r²SCAN gives tetragonal Rh₂Pt₃Cu (P4/mmm) an interband imaginary permittivity ε″ at 0.5 eV of 213, an interband imaginary permittivity ε″ at 0.75 eV of 128, an interband imaginary permittivity ε″ at 1 eV of 67, an interband imaginary permittivity ε″ at 1.25 eV of 46, an interband imaginary permittivity ε″ at 1.5 eV of 34 and an interband imaginary permittivity ε″ at 2 eV of 24.

r²SCAN gives MgCuAl (Fmmm) an interband imaginary permittivity ε″ at 0.5 eV of 67, an interband imaginary permittivity ε″ at 0.75 eV of 74, an interband imaginary permittivity ε″ at 1 eV of 50, an interband imaginary permittivity ε″ at 1.25 eV of 38, an interband imaginary permittivity ε″ at 1.5 eV of 31 and an interband imaginary permittivity ε″ at 2 eV of 29.

r²SCAN gives rhombohedral ZnAuO₂ (R3̄m) an interband imaginary permittivity ε″ at 0.5 eV of 5.7, an interband imaginary permittivity ε″ at 0.75 eV of 3.0, an interband imaginary permittivity ε″ at 1 eV of 4.1, an interband imaginary permittivity ε″ at 1.25 eV of 6.3, an interband imaginary permittivity ε″ at 1.5 eV of 3.1 and an interband imaginary permittivity ε″ at 2 eV of 1.2.

r²SCAN predicts that rhombohedral Rh₃Zn₃Sb (R3̄m) has an interband imaginary permittivity ε″ at 0.5 eV of 45, an interband imaginary permittivity ε″ at 0.75 eV of 30, an interband imaginary permittivity ε″ at 1 eV of 38, an interband imaginary permittivity ε″ at 1.25 eV of 31, an interband imaginary permittivity ε″ at 1.5 eV of 31 and an interband imaginary permittivity ε″ at 2 eV of 19.